Simulation summary

monoclinic HfO2 in P21/c, Te on O's site, on the O site with 4 Hf neighbours at a mean 2.20 Å, net spin 1 μB at charge +3 and 0 μB at charge +2, in a metastable form at charge +2; HSE06 (remark: it has rearranged away from the named sites; one charge is never the lowest (negative U); such values missed their lab check); luminescence band width at 0 K for capture of an electron by the defect with charge +3: 0.55 eV